Calculated properties

Ge(100)-(2×1), with one OH and one H on each dimer, and every OH on the same side of the row, surface Ge atom (bonded to O and Ge, and to 2 O of the adsorbate; 1.2 Å below the adsorbate-free surface's top heavy atom) beside reacted O3 (split into O (on Ge) and O2 (on Ge)), coverage 0.78 per nm² | r²SCAN ΔSCF on r²SCAN+rVV10 geometries (remark: a 3p hole stands in for the 3d one; other products may be lower) | Ge 3d5/2 binding energy (referenced to the vacuum level of the adsorbate-free surface, calibrated to one measured line) 35.25 eV | Ge 3d5/2 CLS relative to the substrate component 1.41 eV | initial-state term of ΔE_B(Ge 3d5/2) relative to the substrate line 0.56 eV | relaxation contribution to the Ge 3d5/2 chemical shift with respect to the substrate peak 0.85 eV